Relaxed structures from a DFT study of Fe on Si's site at the C core of the 90° Shockley partial in SiC (F-43m)

They can include metastable forms and reference structures, such as a clean host or a free molecule. Learned potentials proposed many of the starting structures, and made any amorphous part.

The defect in the dipole's cell (C288FeSi287, charge +2, net moment 2 μB), relaxed in r2SCAN:
576
Lattice="15.0888 -15.1411 0.0158 16.9147 15.1411 -0.0209 0 0 12.3218" pbc="T T T"
C 8.446 -7.876 0.01
Si 15.61 -7.253 0.006
Si 20.905 -7.26 0.004
C 15.645 -5.362 0.007
C 20.924 -5.386 0.011
Si 22.694 -4.799 0.026
Si 6.601 -4.699 0.008
Si 17.432 -4.736 0.006
C 22.74 -2.908 0.029
C 27.834 -2.902 0.013
C 6.526 -2.805 0.004
C 12.193 -2.821 0.003
C 17.54 -2.845 0.006
Si 2.875 -2.2 0.008
Si 14.033 -2.197 0.006
Si 19.339 -2.228 0
C 2.622 -0.31 0.025
C 14.292 -0.312 0.008
Si 16.097 0.325 -0.002
Si 6.046 0.367 0.021
C 16.28 2.212 0.002
C 11.067 2.345 -0.005
Si 18.083 2.843 -0.002
Si 23.555 2.773 0.032
Si 12.825 2.903 0.002
C 18.155 4.733 0.002
C 23.555 4.693 0.01
C 12.865 4.767 0.008
Si 25.359 5.343 -0.008
Si 14.63 5.381 0.004
Si 19.952 5.352 0.003
C 9.339 7.243 0.001
C 14.635 7.258 0.007
C 19.968 7.25 0
Si 11.102 7.856 0.023
Si 16.4 7.889 0
Si 21.756 7.886 0.001
C 16.362 9.777 -0.005
C 21.732 9.788 -0.007
Si 12.823 10.362 0.009
Si 18.127 10.408 -0.009
C 18.03 12.299 -0.017
Si 14.466 12.912 -0.016
Si 10.925 0.504 0.125
C 11.076 9.724 0.052
Si 24.491 -2.319 0.174
C 25.104 -0.443 0.554
Si 8.799 0.511 1.182
C 26.544 -0.474 1.312
C 13.056 -12.931 1.539
Si 14.819 -12.292 1.546
C 14.741 -10.404 1.545
C 20.032 -10.369 1.532
Si 11.146 -9.789 1.545
Si 16.508 -9.771 1.546
C 11.136 -7.878 1.543
C 16.491 -7.885 1.546
C 21.775 -7.885 1.542
Si 18.26 -7.256 1.546
Si 12.935 -7.249 1.546
C 18.288 -5.374 1.548
C 7.55 -5.299 1.544
C 12.968 -5.348 1.547
Si 9.367 -4.664 1.508
Si 14.773 -4.729 1.548
C 20.14 -2.883 1.549
C 9.407 -2.732 1.453
Si 11.332 -2.156 1.528
Si 16.696 -2.205 1.544
C 22.193 -0.437 1.524
C 16.943 -0.318 1.531
Si 18.77 0.311 1.509
Si 30.175 0.318 1.507
C 3.262 2.228 1.531
C 13.646 2.224 1.543
C 18.967 2.197 1.532
C 8.449 2.318 1.47
Si 20.801 2.798 1.532
Si 26.307 2.766 1.524
Si 4.981 2.906 1.515
Si 15.427 2.854 1.543
Si 10.202 2.95 1.53
C 15.495 4.739 1.544
C 20.853 4.702 1.54
C 26.261 4.689 1.527
C 10.219 4.796 1.541
Si 6.696 5.401 1.511
Si 11.989 5.385 1.547
Si 17.276 5.369 1.541
C 22.67 7.248 1.543
C 17.29 7.26 1.54
Si 13.747 7.876 1.548
Si 19.071 7.889 1.538
C 13.71 9.755 1.55
C 19.04 9.786 1.533
Si 15.461 10.397 1.536
Si 20.82 10.426 1.532
C 15.367 12.284 1.523
Si 17.109 12.93 1.521
C 16.889 14.822 1.514
Si 23.545 -7.297 1.554
Si 7.546 -7.232 1.553
C 23.537 -5.447 1.564
Si 20.061 -4.769 1.552
Si 25.282 -4.834 1.627
C 3.825 -2.816 1.552
C 14.879 -2.835 1.55
Si 21.914 -2.319 1.572
Si 26.948 -2.324 1.561
Si 5.609 -2.152 1.566
C 5.335 -0.263 1.61
C 11.738 -0.296 1.589
Si 3.475 0.345 1.56
Si 13.498 0.337 1.559
C 24.446 2.159 1.589
Si 22.657 5.326 1.553
C 11.987 7.248 1.559
C 25.24 -2.975 1.715
Fe 23.986 0.247 1.946
C 9.09 -0.278 2.913
Si 8.595 -2.113 3.027
C 29.273 -0.332 3.006
Si 27.41 0.28 2.97
C 27.248 2.171 3.048
Si 7.58 2.951 3.019
C 7.58 4.8 3.046
C 15.717 -12.926 3.085
Si 17.464 -12.285 3.09
C 12.055 -10.417 3.083
C 17.395 -10.404 3.086
Si 13.839 -9.779 3.085
Si 19.148 -9.763 3.082
C 8.444 -7.884 3.09
C 13.825 -7.885 3.085
C 19.13 -7.893 3.085
Si 15.608 -7.256 3.086
Si 20.892 -7.283 3.085
Si 10.239 -7.23 3.081
C 15.644 -5.366 3.086
C 20.897 -5.427 3.092
C 10.257 -5.302 3.07
Si 22.662 -4.866 3.103
Si 12.081 -4.704 3.087
Si 17.428 -4.739 3.087
Si 6.652 -4.645 3.09
C 22.658 -3.042 3.108
C 17.531 -2.85 3.086
C 27.838 -2.895 3.1
C 12.162 -2.803 3.096
C 6.646 -2.673 3.089
Si 2.867 -2.202 3.085
Si 14.023 -2.192 3.092
Si 19.319 -2.232 3.087
C 2.627 -0.309 3.085
C 14.291 -0.307 3.11
C 19.558 -0.341 3.064
Si 0.822 0.324 3.067
Si 16.105 0.326 3.087
Si 21.359 0.253 3.051
Si 10.867 0.355 3.099
C 21.67 2.138 3.097
C 11.015 2.24 3.064
C 16.286 2.212 3.08
C 5.826 2.346 3.067
Si 18.089 2.842 3.075
Si 29.043 2.827 3.053
Si 12.792 2.861 3.079
C 12.846 4.739 3.086
C 18.161 4.734 3.078
C 23.558 4.666 3.106
Si 25.362 5.331 3.076
Si 9.343 5.401 3.077
Si 14.619 5.367 3.084
Si 19.958 5.355 3.079
C 14.628 7.248 3.086
C 9.337 7.252 3.086
C 19.978 7.26 3.076
Si 11.105 7.851 3.103
Si 16.396 7.883 3.08
Si 21.772 7.9 3.079
C 11.084 9.707 3.129
C 16.358 9.772 3.075
C 21.763 9.825 3.071
Si 12.823 10.361 3.094
Si 18.123 10.405 3.071
C 18.025 12.296 3.061
Si 14.461 12.918 3.053
Si 6.001 0.501 3.199
Si 23.542 2.729 3.168
Si 24.329 -2.365 3.277
C 23.747 -0.572 3.845
Si 8.118 0.516 4.268
C 22.28 -0.533 4.462
C 26.715 -0.379 4.536
C 13.04 -12.937 4.616
Si 14.811 -12.298 4.624
C 14.736 -10.409 4.626
C 20.031 -10.367 4.631
Si 11.153 -9.778 4.624
Si 16.504 -9.775 4.626
C 11.141 -7.872 4.62
C 16.487 -7.889 4.627
C 21.777 -7.885 4.626
Si 18.256 -7.26 4.625
Si 23.546 -7.29 4.643
Si 7.545 -7.236 4.631
Si 12.936 -7.248 4.624
C 12.97 -5.351 4.622
C 18.281 -5.382 4.628
C 7.549 -5.304 4.629
Si 20.051 -4.78 4.631
Si 9.364 -4.668 4.623
Si 14.773 -4.731 4.626
C 20.119 -2.907 4.632
C 3.809 -2.832 4.62
C 14.881 -2.84 4.626
C 9.401 -2.736 4.622
Si 21.882 -2.361 4.635
Si 26.953 -2.272 4.632
Si 5.579 -2.156 4.626
Si 16.694 -2.207 4.626
C 16.936 -0.32 4.623
Si 3.421 0.339 4.639
Si 13.442 0.344 4.649
Si 18.741 0.314 4.609
Si 30.153 0.313 4.567
C 3.257 2.228 4.619
C 13.636 2.224 4.623
C 18.952 2.201 4.617
C 8.439 2.32 4.555
Si 15.425 2.85 4.619
Si 20.777 2.814 4.622
Si 26.343 2.812 4.625
Si 4.979 2.91 4.621
Si 10.196 2.908 4.6
C 15.493 4.736 4.623
C 20.843 4.712 4.622
C 26.281 4.711 4.613
C 10.215 4.769 4.612
Si 22.65 5.329 4.638
Si 6.698 5.399 4.598
Si 11.984 5.375 4.628
Si 17.275 5.366 4.619
C 11.984 7.241 4.64
C 22.668 7.249 4.62
C 17.289 7.256 4.619
Si 13.746 7.87 4.628
Si 19.07 7.884 4.617
C 13.712 9.746 4.627
C 19.037 9.779 4.61
Si 15.46 10.397 4.614
Si 20.815 10.417 4.61
C 15.365 12.288 4.599
Si 17.108 12.93 4.598
C 16.888 14.824 4.579
C 23.542 -5.436 4.653
Si 25.296 -4.831 4.688
C 25.271 -2.974 4.743
Si 11.295 -2.158 4.652
C 5.182 -0.287 4.677
C 11.575 -0.27 4.694
C 24.558 2.135 4.725
Si 24.98 0.266 4.964
C 7.825 -0.287 5.981
Si 8.321 -2.147 6.099
C 19.622 -0.343 6.114
C 29.356 -0.338 6.119
Si 21.487 0.252 6.077
Si 27.564 0.266 6.074
C 21.688 2.149 6.139
C 5.874 2.255 6.146
Si 29.046 2.833 6.147
Si 7.586 2.937 6.107
C 7.579 4.789 6.132
C 18.029 12.298 6.142
Si 14.468 12.908 6.14
C 15.711 -12.927 6.166
Si 17.459 -12.284 6.17
C 12.055 -10.413 6.166
C 17.396 -10.399 6.167
Si 13.838 -9.777 6.167
Si 19.147 -9.745 6.164
C 8.443 -7.883 6.172
C 13.823 -7.883 6.166
C 19.136 -7.873 6.166
Si 15.607 -7.255 6.167
Si 20.905 -7.26 6.166
Si 10.242 -7.241 6.161
C 15.642 -5.364 6.168
C 20.924 -5.387 6.173
C 10.271 -5.328 6.15
Si 22.697 -4.798 6.192
Si 6.601 -4.7 6.168
Si 12.09 -4.716 6.163
Si 17.428 -4.738 6.168
C 22.748 -2.912 6.196
C 27.84 -2.913 6.166
C 6.525 -2.806 6.165
C 12.191 -2.822 6.164
C 17.531 -2.847 6.168
Si 2.875 -2.2 6.168
Si 14.031 -2.199 6.167
Si 19.325 -2.227 6.164
C 2.622 -0.311 6.186
C 14.29 -0.313 6.168
Si 0.811 0.323 6.158
Si 16.093 0.324 6.157
Si 6.046 0.366 6.182
C 16.279 2.212 6.161
C 27.267 2.159 6.154
C 11.067 2.345 6.156
Si 18.081 2.843 6.158
Si 23.539 2.755 6.217
Si 12.826 2.903 6.163
C 18.155 4.732 6.161
C 23.551 4.677 6.178
C 12.865 4.767 6.168
Si 25.353 5.332 6.157
Si 9.345 5.388 6.152
Si 14.63 5.38 6.165
Si 19.951 5.352 6.162
C 9.34 7.24 6.163
C 14.634 7.258 6.168
C 19.968 7.25 6.159
Si 11.103 7.853 6.183
Si 16.4 7.888 6.16
Si 21.756 7.882 6.16
C 11.078 9.717 6.211
C 16.361 9.776 6.155
C 21.732 9.786 6.152
Si 12.825 10.357 6.167
Si 18.126 10.407 6.151
Si 24.515 -2.327 6.335
Si 10.926 0.504 6.287
C 25.053 -0.503 6.772
Si 8.801 0.511 7.342
C 26.585 -0.492 7.47
C 9.408 -2.732 7.614
C 8.449 2.318 7.631
C 13.055 -12.934 7.699
Si 14.817 -12.293 7.706
C 14.74 -10.406 7.706
C 20.032 -10.369 7.693
Si 11.134 -9.801 7.707
Si 16.507 -9.771 7.707
C 11.131 -7.885 7.704
C 16.491 -7.885 7.707
C 21.776 -7.885 7.703
Si 12.931 -7.253 7.707
Si 18.261 -7.253 7.707
Si 23.546 -7.296 7.716
Si 7.545 -7.232 7.714
C 12.965 -5.351 7.709
C 18.29 -5.371 7.708
C 23.541 -5.449 7.727
C 7.55 -5.299 7.705
Si 20.063 -4.758 7.711
Si 9.367 -4.665 7.669
Si 14.771 -4.73 7.709
C 20.145 -2.873 7.708
C 3.824 -2.816 7.713
C 14.876 -2.836 7.712
Si 21.917 -2.28 7.723
Si 26.962 -2.328 7.714
Si 5.608 -2.152 7.726
Si 11.332 -2.156 7.69
Si 16.692 -2.206 7.706
C 22.166 -0.388 7.663
C 16.933 -0.319 7.694
Si 3.474 0.345 7.721
Si 13.499 0.336 7.721
Si 18.755 0.31 7.669
Si 30.175 0.315 7.665
C 3.262 2.228 7.692
C 13.646 2.223 7.704
C 18.96 2.198 7.693
Si 26.271 2.733 7.701
Si 20.793 2.805 7.696
Si 4.981 2.906 7.676
Si 15.428 2.853 7.704
Si 10.203 2.95 7.691
C 15.495 4.739 7.705
C 20.848 4.708 7.7
C 26.245 4.668 7.691
C 10.22 4.795 7.703
Si 22.654 5.33 7.718
Si 6.697 5.402 7.672
Si 11.989 5.385 7.709
Si 17.276 5.369 7.702
C 11.987 7.247 7.721
C 17.29 7.259 7.701
C 22.668 7.251 7.702
Si 13.747 7.876 7.71
Si 19.071 7.889 7.698
C 13.711 9.753 7.711
C 19.04 9.786 7.694
Si 15.461 10.396 7.697
Si 20.82 10.426 7.692
C 15.368 12.283 7.682
Si 17.108 12.929 7.681
C 16.89 14.821 7.674
Si 25.289 -4.838 7.79
C 5.335 -0.263 7.771
C 11.74 -0.296 7.751
C 24.384 2.108 7.804
C 25.26 -2.994 7.879
Si 23.912 0.237 8.025
C 9.09 -0.278 9.074
Si 27.409 0.273 9.11
C 15.717 -12.926 9.245
C 12.054 -10.419 9.243
C 17.397 -10.403 9.247
Si 13.838 -9.779 9.245
Si 19.149 -9.76 9.243
C 13.825 -7.885 9.245
C 19.132 -7.889 9.246
Si 15.609 -7.256 9.246
Si 20.895 -7.276 9.245
Si 10.238 -7.229 9.241
C 15.645 -5.365 9.247
C 10.257 -5.301 9.231
Si 12.081 -4.704 9.248
Si 17.43 -4.737 9.247
C 17.533 -2.848 9.246
Si 2.866 -2.202 9.247
Si 19.321 -2.226 9.244
Si 8.595 -2.112 9.188
C 2.626 -0.309 9.246
C 19.549 -0.337 9.226
C 29.279 -0.333 9.166
Si 0.82 0.324 9.229
Si 21.34 0.269 9.189
C 11.016 2.24 9.225
C 16.286 2.212 9.243
C 27.249 2.169 9.211
C 5.826 2.346 9.228
Si 18.088 2.841 9.238
Si 29.039 2.825 9.212
Si 12.792 2.861 9.241
Si 7.58 2.952 9.18
C 12.846 4.739 9.247
C 18.16 4.734 9.24
C 7.581 4.801 9.207
Si 25.354 5.334 9.237
Si 9.344 5.401 9.238
Si 14.62 5.367 9.245
Si 19.957 5.357 9.241
C 14.628 7.248 9.248
C 9.338 7.253 9.248
C 19.978 7.263 9.238
Si 16.396 7.884 9.242
Si 21.771 7.904 9.239
C 16.358 9.772 9.237
C 21.762 9.828 9.232
Si 18.123 10.405 9.232
C 18.024 12.296 9.223
Si 14.464 12.918 9.215
Si 17.465 -12.284 9.25
C 8.443 -7.881 9.251
C 20.902 -5.418 9.251
Si 22.667 -4.849 9.257
Si 6.652 -4.643 9.25
C 22.674 -3.021 9.257
C 27.844 -2.898 9.264
C 12.163 -2.803 9.258
C 6.646 -2.672 9.25
Si 14.023 -2.192 9.254
C 14.293 -0.307 9.274
Si 16.108 0.326 9.252
Si 10.868 0.355 9.259
C 21.662 2.156 9.257
Si 23.532 2.769 9.326
C 23.547 4.687 9.277
Si 11.106 7.851 9.268
C 11.087 9.707 9.296
Si 12.825 10.361 9.257
Si 24.352 -2.345 9.425
Si 6.001 0.502 9.36
C 23.846 -0.511 9.883
Si 8.119 0.517 10.429
C 22.318 -0.504 10.572
C 26.74 -0.37 10.699
Si 30.15 0.313 10.728
C 8.439 2.32 10.716
C 16.886 14.824 10.743
C 13.043 -12.935 10.775
Si 14.813 -12.297 10.783
C 14.738 -10.408 10.786
C 20.032 -10.366 10.791
Si 11.157 -9.773 10.783
Si 16.506 -9.773 10.787
C 11.143 -7.868 10.78
C 16.489 -7.887 10.787
C 21.778 -7.881 10.785
Si 18.258 -7.256 10.785
Si 23.547 -7.285 10.802
Si 7.545 -7.23 10.791
Si 12.938 -7.245 10.784
C 18.286 -5.377 10.788
C 23.543 -5.428 10.81
C 7.55 -5.301 10.79
C 12.972 -5.349 10.783
Si 20.058 -4.771 10.788
Si 9.365 -4.666 10.783
Si 14.776 -4.729 10.787
C 20.133 -2.895 10.787
C 3.809 -2.832 10.781
C 14.885 -2.839 10.788
C 9.402 -2.734 10.783
Si 21.9 -2.333 10.775
Si 26.958 -2.265 10.792
Si 5.579 -2.155 10.787
Si 11.295 -2.157 10.813
Si 16.699 -2.206 10.787
C 5.182 -0.286 10.838
C 16.945 -0.319 10.791
Si 3.421 0.34 10.801
Si 13.443 0.344 10.811
Si 18.755 0.315 10.774
C 3.257 2.229 10.779
C 13.636 2.224 10.785
C 18.955 2.203 10.783
Si 20.78 2.818 10.782
Si 26.351 2.825 10.778
Si 4.98 2.911 10.782
Si 10.196 2.908 10.761
Si 15.425 2.851 10.782
C 15.493 4.737 10.784
C 20.843 4.717 10.786
C 26.285 4.721 10.772
C 10.216 4.77 10.773
Si 22.647 5.347 10.796
Si 6.699 5.401 10.758
Si 11.984 5.376 10.79
Si 17.276 5.366 10.781
C 11.985 7.241 10.803
C 17.289 7.256 10.781
C 22.665 7.261 10.784
Si 13.746 7.872 10.79
Si 19.07 7.885 10.779
C 13.712 9.748 10.792
C 19.037 9.78 10.772
Si 15.46 10.398 10.777
Si 20.815 10.418 10.771
C 15.364 12.29 10.764
Si 17.108 12.931 10.761
Si 25.296 -4.821 10.851
C 25.269 -2.956 10.909
C 11.576 -0.27 10.856
C 24.568 2.158 10.871
Si 24.999 0.295 11.06
C 7.825 -0.287 12.142
Si 21.558 0.258 12.215
Si 27.563 0.289 12.233
C 15.712 -12.926 12.327
Si 17.46 -12.283 12.331
C 12.061 -10.407 12.325
C 17.396 -10.398 12.328
Si 13.843 -9.773 12.327
Si 19.148 -9.744 12.324
C 13.826 -7.879 12.327
C 19.137 -7.872 12.327
Si 10.245 -7.236 12.321
C 10.273 -5.325 12.311
Si 12.092 -4.714 12.324
Si 8.322 -2.147 12.26
C 19.66 -0.343 12.283
C 29.349 -0.334 12.289
Si 0.811 0.324 12.32
C 21.708 2.153 12.301
C 27.279 2.175 12.308
C 5.875 2.256 12.306
Si 29.058 2.841 12.304
Si 7.586 2.938 12.267
C 7.579 4.79 12.292
Si 9.345 5.389 12.312
